DFT results

With DFT-r2SCAN, we obtain for N substituting for O in LaRu4Cu3O12 (space group Im-3) (1 in 24) a unit cell dimension a of 7.451 Å, an average bond length at the dopant site (3 nearest neighbors) of 1.869 Å and a relative change in volume per atom of 0.012 %.

Calculations on a neutral Ni vacancy (V_Ni) in cubic rubidium nickel fluoride (30-atom supercell) with DFT-PBEsol (remark: doubtful: the moment doesn't fit the electron count, so bands are partly filled on this k-mesh) yield a net spin magnetisation per cell of 1.435 μ_B and a largest local magnetic moment (spin contribution) of 1.670 μ_B.

Calculations on a neutral Al vacancy (V_Al) (next to 1 Al, 2 As and 4 Sb) in Al2AsSb (space group Cm) (32 atoms per supercell, pure elements as reference) with DFT-HSE06 (remark: doubtful: it includes the strain energy of another functional's geometry) yield an E_form of 0.68 eV.

With DFT-HSE06, we obtain for Mo incorporated on the Hf sublattice (Mo_Hf) in Hf2ZrTiN4 (hafnium zirconium titanium nitride) (space group R-3m) (on 1 of 8 sublattice sites) a substitutional energy of 2.96 eV.

Calculations on P incorporated on the Se sublattice (P_Se) (6-fold site) in SrYAuSe3 (strontium yttrium gold selenide) (space group Cmcm) (on 1 of 18 sublattice sites) with DFT-r2SCAN yield a calculated largest eigenvalue gap in the neighborhood of the Fermi level of 1.328 eV and a calculated E_LUMO − E_HOMO of 0.000 eV.

With DFT-PBEsol, we obtain for a neutral Zn interstitial in Cd3ZnS4 (space group R3m) (32-atom cell) (remark: doubtful) a net spin magnetisation per cell of 0.206 μ_B and a largest local magnetic moment (spin contribution) of 0.047 μ_B.

With DFT-PBEsol, we obtain for a neutral Pd vacancy (V_Pd) in PtPdSi (platinum palladium silicide) (space group Pnma) (24 atoms per supercell, pure elements as reference) an E_form of 1.52 eV.

Calculations on the (110) surface of TiWB2 (space group Amm2) (5.5 Å film) with DFT-r2SCAN yield a work function of 4.41 eV.